Calculated properties

Q: What does HSE06 ΔSCF on r2SCAN+rVV10 geometries give for a surface Si atom (bonded to 4 Si, and to S of the adsorbate; level with the adsorbate-free surface's top heavy atom) beside intact adsorbed EtSH on (2×2) adatom and rest-atom reconstruction of bare Si(111) (adsorbate coverage of 0.65 per nm²) (remark: its lab check passed, but had no case like this; the real surface's full reconstruction is left out; at best metastable, as a reacted form is lower)?
A: The Si 2p3/2 core-level binding energy (CLBE, from the surface's pre-adsorption vacuum level, aligned to one measured peak) is 105.07 eV and the ΔBE(Si 2p3/2) vs. the substrate peak is 0.97 eV.

Q: What does PBEsol ΔSCF on r2SCAN+rVV10 geometries give for a surface Si atom (bonded to 3 Co and 2 Si, and to N of the adsorbate; 0.1 Å above the adsorbate-free surface's top heavy atom; one of 3 alike) beside intact adsorbed HfCp(NMe2)3 on clean CoSi2(111) surface with Si–Co–Si trilayer termination (adsorbate coverage of 0.91 per nm²) (remark: its lab check passed, but had no case like this; partly dissociated, with a bond stretched by over 18%)?
A: The Si 2p3/2 core-level binding energy (CLBE, Fermi-level reference, aligned to one measured peak) is 99.55 eV and the ΔBE(Si 2p3/2) vs. the substrate peak is -0.03 eV.

Q: What does HSE06 ΔSCF on r2SCAN+rVV10 geometries give for a surface Si atom (bonded to 3 N, and to As of the adsorbate; 0.3 Å below the adsorbate-free surface's top heavy atom) beside reacted AsH3 (split into AsH (on N and Si), H (on Si) and H (on N)) on bare β-Si3N4(0001) (coverage 0.67 per nm²) (remark: its lab check passed, but had no case like this; the surface is metastable, as it has a lower form; other products may be lower)?
A: The Si 2p3/2 core-level binding energy (CLBE, from the surface's pre-adsorption vacuum level, aligned to one measured peak) is 106.64 eV and the ΔBE(Si 2p3/2) vs. the substrate peak is -0.17 eV.